Computed values

| Crystal | Space group | System | Method | Remark | Result |
|---|---|---|---|---|---|
| thallium(I) oxide | - | N-for-O substitution (N_O) in a sheet, x_N = 25% | GGA-PBEsol | doubtful: the moment doesn't fit the electron count, so bands are partly filled on this k-mesh | net spin moment of the cell 0.844 μB; largest spin moment on one atom 0.500 μB |
| AlInO₃ | No. 194 | Mg-for-Al substitution (Mg_Al), 1 out of 6 | PBE+D3(BJ) | - | net spin moment of the cell 0.987 μB; largest spin moment on one atom 0.123 μB |
| ordered Sn₀.₂Si₀.₈C | No. 156 | neutral vacancy on the C sublattice (V_C) (site 3 of 5), 30-atom simulation cell | PBE+D3 | - | net spin moment of the cell 0.000 μB; largest spin moment on one atom 0.000 μB |
| alpha-sodium aluminate | - | Pb-for-Al substitution (Pb_Al), ε_biaxial = +1.2%, strain plane (0001) in the ordered-cell basis, doping level 1/7 | GGA-PBE | - | net spin moment of the cell 0.926 μB; largest spin moment on one atom 0.150 μB |
| Ga3AlN4 | P3m1 | Cd substituting for Al, under +3% of biaxial strain in the (0001) plane, 1 in 4 | GGA-PBE | doubtful | net spin moment of the cell 0.954 μB |
| Al₂GaN₃ | No. 36 | C-for-N substitution (C_N) (next to 2 Al and 2 Ga), 1 out of 18 | DFT-LDA | - | net spin moment of the cell 1 μB; largest spin moment on one atom 0.485 μB |
| Be₄MgSSe₄ | No. 44 | P-for-S substitution (P_S), 1 out of 5 | r2SCAN+D3(BJ) | - | net spin moment of the cell 1 μB; largest spin moment on one atom 0.307 μB |
| ScB₇N₈ | No. 8 | neutral vacancy on the N sublattice (V_N) (site 5 of 8), 48-atom simulation cell | rev-vdW-DF2 | doubtful | net spin moment of the cell 0.333 μB; largest spin moment on one atom 0.108 μB |
| PbGe3O8 | Immm | Ga substituting for Ge (site 2 of 2), 1 in 6 | r²SCAN | doubtful: the moment doesn't fit the electron count, so bands are partly filled on this k-mesh | net spin moment of the cell 0.556 μB; largest spin moment on one atom 0.121 μB |
| AlGa₂P₃ | No. 156 | neutral interstitial F atom (Fᵢ), 24-atom simulation cell | DFT-LDA | doubtful | net spin moment of the cell 0.000 μB; largest spin moment on one atom 0.000 μB |
| zinc-blende CdTe | F-43m | neutral Cd vacancy, 32-atom cell | GGA-PBE | doubtful: the moment doesn't fit the electron count, so bands are partly filled on this k-mesh | net spin moment of the cell 0.850 μB; largest spin moment on one atom 0.059 μB |
| zinc aluminate spinel | No. 227 | Ga-for-Zn substitution (Ga_Zn), x_Ga = 12.5% | GGA-PBEsol | doubtful | net spin moment of the cell 0.407 μB; largest spin moment on one atom 0.030 μB |
| InAl₂ScO₆ | No. 146 | neutral vacancy on the Al sublattice (V_Al) (site 2 of 2), 40-atom simulation cell | RPBE | - | net spin moment of the cell 2.999 μB; largest spin moment on one atom 0.422 μB |
| Ge3Si3N8 | C2 | neutral Ge vacancy (site 1 of 2), 28-atom cell | GGA-PBEsol | - | net spin moment of the cell 4 μB; largest spin moment on one atom 0.438 μB |
| wurtzite silicon carbide | - | Ga-for-Si substitution (Ga_Si), x_Ga = 5.56% | TPSS | doubtful | net spin moment of the cell 0.324 μB; largest spin moment on one atom 0.029 μB |
| Zn₂Co₃O₈ | No. 186 | neutral vacancy on the Co sublattice (V_Co), 26-atom simulation cell | r²SCAN | - | net spin moment of the cell 9 μB; largest spin moment on one atom 0.972 μB |